1. Mg₄Al₆O₁₂S in I-43m, No. 217: PW91 computed lowest direct band-gap energy E_dir 4.086 eV
2. SnSi₂CGe₂ in I-4m2, No. 119, +0.8% biaxial strain in the (001) plane: r²SCAN (remark: doubtful) N(E) within ~0.2 eV of E_F 0.195 states/eV per atom, strain energy 1.091 meV per atom
3. PtFe in Pm-3m: r²SCAN (remark: not the ground state) N(E) within ~0.2 eV of E_F 1.097 states/eV per atom, mean Fermi velocity ⟨v_F⟩ 3.755 10⁵ m/s, near-E_F spin polarization -72.22 %, maximum atom-resolved spin moment 3.287 μB; vs expt.: PtFe (CuAuI type, P4/mmm): ordered moment 2.8 μB (for Fe, 300 K, atomically ordered)
4. CoPd₂Au₂Cu in Pm, No. 6, +2% biaxial strain in the (001) plane: PET-OMat-S (machine-learned potential) volume 15.5 Å³ per atom